Computed values

compound; space group; case; functional; remark; result
InP (F-43m) with Te on 3.7% of the P sites (7.3×10²⁰ cm⁻³); -; periodic array of neutral dopants, at the undoped r2SCAN+rVV10 lattice, no spin-orbit coupling; LAK on r2SCAN geometries; the same calculation in HSE06 missed its lab check; "rise of the absorption edge (undoped host with as many electrons in rigid bands) 0.924 eV; optical effective mass (undoped host with as many electrons in rigid bands) 0.302 m_e; unscreened plasma energy (undoped host with as many electrons in rigid bands) 1.82 eV"
Ir/Ru(0001) (single adatom, 1 ML H in fcc hollows); -; -; r2SCAN+rVV10; "this method missed its lab check on barriers; the adatom is metastable, as it's lower once it enters or rearranges the surface; it may sink or react before it hops"; hopping diffusion barrier in the easiest direction 1.051 eV
amorphous Si3N4 slab with NH2 and NH densities of 4.3 and 4.3 nm⁻² bearing the N-MoO2Br* species left when MoO2Br2 reacts with N-H* and gives off HBr; -; H2 adsorbed, slab cell with a surface area of 1.16 nm²; HSE06-D3(BJ)//r2SCAN+rVV10; "not checked against measurements; one patch of a glass that a learned potential made; the precursor's own reaction is doubtful; the slab has a lower form"; molecular adsorption energy (negative if bound) -0.13 eV
hexagonal La2O3; P-3m1; diffusion of lanthanum-site zinc via lanthanum vacancies, path: the lowest for long-range travel within one plane, charge -4; PBEsol; "the pair may not be bound; not checked against measurements"; migration barrier 1.46 eV
an isolated pair of neutral Rb and W atoms; -; lowest electronic state found, the interaction energy over the bare nuclei's repulsion; scalar-relativistic r2SCAN; not checked against measurements; "screening function (0.35 Å apart) 0.0825; screening function (0.4 Å apart) 0.0647; screening function (0.45 Å apart) 0.0513; screening function (0.5 Å apart) 0.0407; screening function (0.6 Å apart) 0.0256; screening function (0.7 Å apart) 0.0169"
substrate-free HfO2 film 8 cation layers thick, cut parallel to the (-101) plane of the monoclinic P21/c crystal; -; 5 H2O(ads) per side per cell, cell area 35 Å²; r2SCAN+rVV10; "not checked against measurements; some molecules are loosely bound and turn easily; sensitive to the arrangement of H"; "mean bond length in cation layer 1 (counted from the face with the higher vacuum level) 2.128 Å; mean bond length in cation layer 2 (counted from the face with the higher vacuum level) 2.126 Å; mean bond length in cation layer 3 (counted from the face with the higher vacuum level) 2.126 Å; mean bond length in cation layer 4 (counted from the face with the higher vacuum level) 2.125 Å; mean bond length in cation layer 5 (counted from the face with the higher vacuum level) 2.125 Å; mean bond length in cation layer 6 (counted from the face with the higher vacuum level) 2.125 Å"
gaseous Si(SiH3)Cl3; -; name: trichloro(silyl)silane; ωB97M-V//ωB97X-D3(BJ); not checked against measurements; "adiabatic electron affinity 0.57 eV; anion vertical detachment energy 2.72 eV"
reaction in water with reactants SiF(OSiH3)3 and H2SO4 and products SiF(OSiH3)2(OS(O)2(OH)) and SiH3(OH); -; 1 M undissociated species in pure water, implicit solvent only; ωB97M-V/C-PCM//B3LYP-D4; checked against only a few measurements; Gibbs energy of reaction at 25 °C 31.7 kJ/mol
Sb at the Σ5 (310)[001] symmetric tilt grain boundary in fcc Cu; -; one solute atom per 0.81 nm²; r2SCAN; only its sign was checked against measurements; "Rice-Wang change in the work of separation per solute atom (negative if embrittling) (solute left where the cleavage finds it) -0.90 eV; change in the work of separation per area (solute left where the cleavage finds it) -0.18 J/m²"
InGaZnO4 (amorphous, low density, 5.24 g/cm³); -; "In atom (neighbours O at 2.05, 2.08, 2.11, 2.24 and 2.26 Å; nearest metal In at 2.99 Å; 4.43 Å from the defect) at an O vacancy holding one H (charge 0; as H on metal; the missing O was bonded to 2 In and 2 Zn; nearest metals In at 1.8 Å, In at 2.2 Å, Zn at 2.3 Å, Zn at 2.5 Å and Ga at 4.0 Å)"; r2SCAN; "not checked against measurements; a learned potential made the glass; this method's Ga and In couplings were 30 to 70% too small in two measured radicals; the isotropic part lacks core polarization; this form is never the stable one in HSE06"; "isotropic ¹¹⁵In hyperfine coupling 70.4 MHz; principal ¹¹⁵In hyperfine value (smallest in size) 68.0 MHz; principal ¹¹⁵In hyperfine value (middle in size) 68.5 MHz; principal ¹¹⁵In hyperfine value (largest in size) 74.8 MHz"
[Ni(HPO4)(H2O)5] in water; -; "octahedral, triplet, ligand bound by 1 phosphoryl O, protonated at phosphoryl O; ligand, in any protonation state: phosphate"; B3LYP-D4/C-PCM with no outer waters; -; "O-H bond length of the most positive H 0.971 Å; zero-point energy 397.7 kJ/mol; coordination number of Ni 6"
aqueous cleavage of the Si-O bond of SiF2-O in the ring SiF2O(SiH2O) (a cluster model of strained SiO2) by acid hydrolysis with H3O⁺; -; associative pathway, 3 additional explicit waters, etchant concentration 1 mol/L; LC-ωPBE-D3(BJ)/SMD//B3LYP-D4; "this method missed its lab check; probably too high, as the hydronium must stay beside the bond"; "Gibbs energy of the reactant complex relative to the separated reactants (25 °C) 34.7 kJ/mol; Gibbs energy of the intermediate relative to the separated reactants (adduct, 25 °C) -3.4 kJ/mol; Gibbs energy of the product complex relative to the separated reactants (25 °C) -76.4 kJ/mol"